Compound  Symmetry  Case  Functional  Remark  Result
RhBi₄ intermetallic  #12  neutral interstitial nitrogen (Nᵢ), 30-atom cell  optPBE-vdW  -  DOS near EF (about ±0.4 eV) 0.519 states/eV per atom
Ca₂Pt₃InGa₄ intermetallic  #115  neutral indium-on-calcium antisite (InCa), 30-atom cell  HSE06 hybrid DFT  -  DOS near EF (about ±0.4 eV) 0.367 states/eV per atom
Sc₄HfNi₅ intermetallic  #123  neutral hafnium vacancy (VHf), 40-atom cell  r2SCAN meta-GGA  -  DOS near EF (about ±0.4 eV) 0.688 states/eV per atom
Mo2 S6 Te2 W1 Zr1  #8  -  rVV10  -  DOS near EF (about ±0.4 eV) 0.477 states/eV per atom; mixing energy relative to W₃ZrS₆Te₂ and Mo₃ZrS₆Te₂ in the Imm2 structure 4.889 meV/atom
HfZrTiN₂ (hafnium zirconium titanium nitride)  #8  -  DFT (PBEsol)  -  DOS near EF (about ±0.4 eV) 0.455 states/eV per atom; mixing energy relative to Zr₂TiN₂ and Hf₂TiN₂ in the C2/m structure 1.968 meV/atom
SrGe2P2  R-3m  C substituting for P, 1 in 14  r2SCAN meta-GGA  -  DOS near EF (about ±0.4 eV) 0.095 states/eV per atom
TiPdGe (titanium palladium germanide)  #189  -  r2SCAN+SOC  -  DOS near EF (about ±0.4 eV) 0.576 states/eV per atom
CaMg2Au2  I4/mmm  In substituting for Mg, 1 in 10  r2SCAN meta-GGA  -  DOS near EF (about ±0.4 eV) 0.422 states/eV per atom
Ge1 Pt2 Si1  #26  neutral platinum vacancy (VPt) (site 2 of 4), 32-atom cell  r2SCAN+SOC  -  DOS near EF (about ±0.4 eV) 0.258 states/eV per atom
Ti₂Pt₉Ge (titanium platinum germanide)  #123  -  DFT-LDA  -  DOS near EF (about ±0.4 eV) 0.630 states/eV per atom
L10 AuCu  #123  antimony-for-copper substitution (SbCu), 1 in 16  DFT-LDA  -  DOS near EF (about ±0.4 eV) 0.304 states/eV per atom
Hf₂Ge (hafnium germanide)  #140  -  HISS  -  DOS near EF (about ±0.4 eV) 0.267 states/eV per atom
Au  #229  substitutional zinc impurity (ZnAu), 1 in 54  HSE06 hybrid DFT  doubtful  DOS near EF (about ±0.4 eV) 0.268 states/eV per atom
MgPd₂Ga intermetallic  #194  germanium-for-gallium substitution (GeGa), 1 in 8  r2SCAN meta-GGA  -  DOS near EF (about ±0.4 eV) 0.380 states/eV per atom
Sr₂NiGe (strontium nickel germanide)  #160  -  HSE03  -  DOS near EF (about ±0.4 eV) 0.672 states/eV per atom
As1 Hf1 Sb1 Zr1  #186  titanium-for-zirconium substitution (TiZr), 1 in 8  r2SCAN meta-GGA  -  DOS near EF (about ±0.4 eV) 0.316 states/eV per atom